Formula, Space group, Case, Method, Remark, Result, experiment
tetragonal SiS2, -, -, PET-OMat-S+D3(BJ) (machine-learned potential), -, ΔE (vs. Ibam phase) 2.11 meV per atom, -
monoclinic sodium cobalt gallium oxide (Na2CoGaO4), C2/m, +0.8% uniaxial strain along [010], GGA-PBEsol, -, total energy per atom referenced to zero strain 0.538 meV per atom; stress along the uniaxial loading direction (positive for tension) 2.234 GPa, -
VNiF, R3m, -, GGA-PBEsol, -, average volume per atom 11 Å^3/atom, -
trigonal ordered W0.5Mo0.5STe, P3m1, -, rev-vdW-DF2, -, formation energy -0.5 eV/atom, -
hexagonal ordered Si0.5Sn0.5, P63/mmc, -, GGA-PBE, -, "⟨vF⟩ 10.48 10⁵ m/s; VRH shear modulus G 21.51 GPa; E_Hill 57.61 GPa; VRH Poisson's ratio 0.339; speed of sound (longitudinal, polycrystalline) 4.114 km s⁻¹; transverse elastic wave velocity in the polycrystal 2.029 km s⁻¹", -
rhombohedral ordered YSc0.5Ga0.5N2, R-3m, -3% uniaxial strain along [1-100], r²SCAN, doubtful, average electron effective mass 0.39 m_0, -
cubic KLaFeTaO6, F-43m, -, GGA-PBE, -, magnetization M 0.5 Bohr magnetons per atom, -
CdI2-type TiTe2, -, "-2.4% biaxial strain in the (0001) plane, other dimensions held", r²SCAN+D3(BJ), without LO-TO splitting, ω_max(Γ) 291 1/cm, -
LiGaF4, R-3m, -, HSE06@PBE, -, computed smallest direct gap 6.767 eV, -
B2 CaCd, Pm-3m, -, GGA-PBEsol, -, density ρ 4.715 g/cm3; mean nearest-neighbour distance 3.267 Å; a-axis lattice constant 3.773 Å; average distance from the Ca site to its 8 nearest neighbors 3.267 Å, a = 3.83 Å (bcc)
tetragonal ordered Al0.5Ga0.5BP2, P-42m, -, WC, -, formation energy -0.2 eV/atom, -
rhombohedral ordered Cd0.5Zn0.5SiS3, R3, -, GGA-PBEsol, -, hole eff. mass (directional harmonic avg.) 0.638 m_0, -
orthorhombic TaWCN, Pmm2, "+3% uniaxial strain along [001], other dimensions held", GGA-PBE, -, mean nearest-neighbour distance 2.224 Å; shortest Ta–neighbor distance in the first coordination shell 2.259 Å; distance from tantalum to the furthest atom in its first coordination sphere 2.291 Å, -
hexagonal titanium molybdenum sulfide (TiMoS4), P-6m2, -, rev-vdW-DF2, doubtful: it includes the strain energy of another functional's geometry, formation energy -1.2 eV/atom, -
hexagonal AlB2N3, P63/mmc, -, PBE+D3(BJ), -, lowest optical phonon frequency at Γ (imaginary shown as negative) -300.1 1/cm, -
rhombohedral ordered GaSb0.5As0.5, R3m, -, GGA-PBEsol, -, average volume per atom 26 Å^3/atom, -